hydroxylated α-cristobalite SiO2(101) (4.9 OH/nm², single silanols), etch step (*NH)(*O)2SiF + HCl(g) → (*NH)(*O)SiClF + *OH (HCl breaking the Si-O back bond; NH in place of one of the site's O neighbours), A_cell = 1.63 nm² / transition-state theory on HSE06-D3(BJ)//r2SCAN+rVV10 (remark: r2SCAN+rVV10 missed its lab check on barriers) / log10 reaction rate (s⁻¹ per free site, from gas, 1 Torr, 25 °C) -19.4 / log10 reaction rate (s⁻¹ per free site, from gas, 1 Torr, 250 °C) -10.1 / log10 reaction rate (s⁻¹ per free site, from gas, 1 Torr, 600 °C) -5.0 / log10 of the elementary-step rate constant in s⁻¹ from the adsorbed state at T = 25 °C -14.9 / log10 of the elementary-step rate constant in s⁻¹ from the adsorbed state at T = 250 °C -3.3 / log10 of the elementary-step rate constant in s⁻¹ from the adsorbed state at T = 600 °C 2.8